First-principles data

TiNb2Si2 [P4/mbm, tetragonal]; vdW-DF2 (remark: doubtful: it includes the strain energy of another functional's geometry); formation energy -0.47 eV per atom
CoCuAl4 [P3m1, trigonal], Cu_Al[0] defect (next to 6 Al, 3 Co and 3 Cu), supercell size: 24 atoms; PBEsol; density of states within about 0.4 eV of the Fermi level 0.490 states/eV per atom; spin polarisation near the Fermi level -16.22 %; largest spin moment on one atom 0.751 μB